Calculated properties

DFT-HSE06 predicts that AlIn2P3 (P3m1, trigonal) has a calculated band gap of 1.89 eV.
PW91 gives AlIn2N3 (Cmc21, orthorhombic) (-2.4% (100) biaxial strain, out-of-plane dimension fixed) a calculated band gap of 1.09 eV.
DFT-PBEsol gives zinc-blende barium sulphide a calculated band gap of 2.67 eV. In experiments on BaS (phase not stated), the band gap is 3.81 eV (2 K, indirect, X-Γ).
DFT-PBEsol predicts that BaHf2O6Pb (P4/mmm, tetragonal) has a calculated band gap of 3.35 eV.